First-principles data

Compound	Space group	Case	Method	Remark	Result	expt.
NiTaHfSi3	Amm2	-	DFT (LDA)	-	formation energy -0.52 eV atom⁻¹	-
Zn2Rb2OSe2	C2/m	uniaxial strain ∥ [100]: +2%, transverse dimensions constant	DFT (PBEsol)	-	strain-induced change in total energy 2.568 meV/atom; tension-positive uniaxial stress 1.724 GPa	-
CdS	P6_3mc	at a pressure of 10 GPa	DFT (PBEsol)	doubtful	one-third of the trace of the high-frequency dielectric tensor 6.296; static refractive index n(0) averaged over directions 2.509	CdS (wurtzite, P63mc) at ambient pressure: electronic permittivity = 5.2 (averaged), refractive index = 2.529
Ga5FeHf	P4/mmm	uniaxial strain ε = -3.6% along [100]	DFT (PBEsol)	-	lowest optical phonon frequency at Γ (imaginary shown as negative) 92.67 cm^-1	-